Computed values

## Mo(CH2CHCH2)4* → Mo(CH2CHCH2)3(CH2CHCH)* + H* on Mo(110) precovered with 11.4 O/nm², 1.75 nm² cell
RPBE//rev-vdW-DF2 results
remark: the layer has a lower arrangement that the search missed; the layer rearranges into a higher form than its reference, and a lower one may exist; a lower path may have been missed
saddle-point energy with respect to the gaseous reactant: 2.49 eV

## N2H4* → NH2NH* + H* on Ru(10-15) precovered with 8.9 O/nm², 1.35 nm² cell
optB88-vdW//rev-vdW-DF2 results
remark: the same calculation in rev-vdW-DF2 missed its lab check on clean surfaces' barriers; the layer rearranges into a higher form than its reference, and a lower one may exist; the search may have missed a lower arrangement of the layer; any barrier to entering the layer is left out
saddle-point energy with respect to the gaseous reactant: -0.80 eV

## the reaction Rh(CH2CHCHCH2)(Cp)* → Rh(cyclo[CCHCHCHCH])(CH2CHCHCH2)* + H* on Rh(111) precovered with 5.7 NH per nm², 1.57 nm² cell
optB88-vdW//rev-vdW-DF2 results
remark: the same calculation in rev-vdW-DF2 missed its lab check on clean surfaces' barriers
saddle-point energy with respect to the gaseous reactant: -0.52 eV
change in transition-state energy from the clean surface, with both energies relative to the gas: 1.70 eV